Calculated properties

yttrium chromium oxide (Y2Cr3O12) (Pba2) by r²SCAN → energy above hull 0.0 meV/atom, cohesive energy 5.60 eV/atom, density 3.39 g/cm³
Sc5HfN6 (C2/m) by r²SCAN → bulk modulus 225 GPa
Sc2Zr (R32) by r²SCAN → field gradient Vzz (Zr) 5.87 ×10²¹ V/m², field gradient's asymmetry (Zr) 0.00, quadrupole coupling size (Zr) 25.0 MHz, highest NQR line (Zr) 7.49 MHz
Sc-Co-Sn compound ScCoSn (P4/nmm) by r²SCAN → nearest neighbours (Co–Sn) 2.63 Å, nearest neighbours (Sc–Co) 2.75 Å
Ca(SCN)2·2H2O (Pnma) by r2SCAN+rVV10 shifted to the HSE06 gap → refractive index at long wavelengths 1.79, electronic permittivity 3.22, refractive index at 589 nm 1.83, birefringence at long wavelengths 0.378, birefringence at 589 nm 0.416, Abbe number 28
Mg-Ag-Au compound MgAg2Au9 (P4/mmm) by r²SCAN → reflectance (450 nm) 44 %, reflectance (550 nm) 73 %, reflectance (633 nm) 89 %, reflectance (650 nm) 90 %
silver manganese telluride (Ag2MnTe3) (C2/c) by HSE → theoretical band gap 0.00 eV
Hf4BiSbP2 (P-6m2) by r²SCAN → field gradient Vzz (Bi) -10.6 ×10²¹ V/m², field gradient's asymmetry (Bi) 0.00, quadrupole coupling size (Bi) 108 MHz, highest NQR line (Bi) 18.0 MHz, field gradient Vzz (Sb) -4.08 ×10²¹ V/m², field gradient's asymmetry (Sb) 0.00
AsRuSb (P2_1/c) by r²SCAN → electrons per atom (filled shells, As 4s) 1.7, band centre from the valence band top (filled shells, As 4s) -10.98 eV, electrons per atom (filled shells, As 4p) 3.4, band centre from the valence band top (filled shells, As 4p) -3.36 eV
GaGeAsS (P3m1) by r2SCAN+rVV10 → mean Bader basin volume (Ga) 15.2 Å³, mean Bader basin volume (Ge) 20.2 Å³, mean Bader basin volume (As) 28.3 Å³, mean Bader basin volume (S) 28.6 Å³
Ca-Ni-In compound CaNiIn4 (Cmcm) by r²SCAN → nearest neighbours (Ni–In) 2.56 Å, nearest neighbours (In–In) 2.95 Å, nearest neighbours (Ca–In) 3.28 Å
barium rhodium platinum germanide (BaRhPtGe2) (I-4m2) by r²SCAN → states at the Fermi level per eV per atom of its element (Ba 5d) 0.51, states at the Fermi level per eV per atom of its element (Rh 4d) 0.43, states at the Fermi level per eV per atom of its element (Pt 5d) 0.23, states at the Fermi level per eV per atom of its element (Ge 4s) 0.034, states at the Fermi level per eV per atom of its element (Ge 4p) 0.35
lanthanum ytterbium osmium silicide (LaYbOs2Si2) (P4mm) by r²SCAN → mean interband ε2 from 800 to 2500 nm 23
InNi2S2Se (Cc) by r²SCAN → gap slope with pressure -35.3 meV/GPa, theoretical gap slope with log volume 2.20 eV, theoretical least direct gap slope with log volume 2.11 eV, log moment slope with log volume 1.49, hydrostatic bulk modulus 62.3 GPa
rubidium cadmium antimonide (RbCdSb) (P4/nmm) by r2SCAN+rVV10 → states at Fermi level with spin-orbit coupling 0.05 per eV per atom
La-Rh compound La7Rh3 (P6_3mc) by r²SCAN → permittivity at 633 nm (ε1) -6.8, permittivity at 633 nm (ε2) 20